Computed values

Formula, Symmetry, Theory, Remark, ΔHf [eV atom⁻¹]
ZrHfMo, P3m1, HSE06 hybrid DFT, -, 0.09
molybdenum diphosphide, "Fd-3m, no. 227", r2SCAN meta-GGA, -, 0.52
CaPbSe2, "R-3m, no. 166", HSE06 hybrid DFT, -, -1.39
SrLuAgSe3, "C2/m, no. 12", optB88-vdW, doubtful: it includes the strain energy of another functional's geometry, -1.53